{"formula": "single Al adatom on clean GaN(10-10)", "xc": "transition-state theory on PBEsol with r2SCAN+rVV10's prefactor", "remark": "the same calculation in r2SCAN+rVV10 missed its lab check on barriers; the prefactor is assumed, and may be tenfold off", "per-path rate constant for hopping in the direction with the second-lowest barrier at 25 °C [s⁻¹]": 4e-12, "per-path rate constant for hopping in the direction with the second-lowest barrier at 100 °C [s⁻¹]": 2.6e-07, "per-path rate constant for hopping in the direction with the second-lowest barrier at 250 °C [s⁻¹]": 0.081, "per-path rate constant for hopping in the direction with the second-lowest barrier at 400 °C [s⁻¹]": 90}
{"formula": "isolated Rh adatom on Mo(110) with a 0.5 ML (2×1) overlayer of O occupying threefold hollow sites", "xc": "transition-state theory on r2SCAN+rVV10", "remark": "this method missed its lab check on barriers; the adatom is metastable, as it's lower once it enters or rearranges the surface; a lower route may have been missed; the prefactor is assumed, and may be tenfold off", "per-path rate constant for hopping in the direction with the second-lowest barrier at 25 °C [s⁻¹]": 1.1e-16, "per-path rate constant for hopping in the direction with the second-lowest barrier at 100 °C [s⁻¹]": 5.4e-11, "per-path rate constant for hopping in the direction with the second-lowest barrier at 250 °C [s⁻¹]": 0.00018, "per-path rate constant for hopping in the direction with the second-lowest barrier at 400 °C [s⁻¹]": 0.71}
{"formula": "single Ru atom adsorbed on Cu(110) at a biaxial strain of −1.5%", "xc": "transition-state theory on PBEsol with r2SCAN+rVV10's prefactor", "remark": "not checked against measurements", "per-path rate constant for hopping in the direction with the second-lowest barrier at 25 °C [s⁻¹]": 2.1e-26, "per-path rate constant for hopping in the direction with the second-lowest barrier at 100 °C [s⁻¹]": 1.1e-18, "per-path rate constant for hopping in the direction with the second-lowest barrier at 250 °C [s⁻¹]": 6.7e-10, "per-path rate constant for hopping in the direction with the second-lowest barrier at 400 °C [s⁻¹]": 5e-05}
{"formula": "a single Rh adatom on bare AlN(10-10)", "xc": "transition-state theory on rev-vdW-DF2 with r2SCAN+rVV10's prefactor", "remark": "the same calculation in r2SCAN+rVV10 missed its lab check on barriers", "per-path rate constant for hopping in the direction with the second-lowest barrier at 25 °C [s⁻¹]": 3.5e-09, "per-path rate constant for hopping in the direction with the second-lowest barrier at 100 °C [s⁻¹]": 5.4e-05, "per-path rate constant for hopping in the direction with the second-lowest barrier at 250 °C [s⁻¹]": 3.2, "per-path rate constant for hopping in the direction with the second-lowest barrier at 400 °C [s⁻¹]": 1400}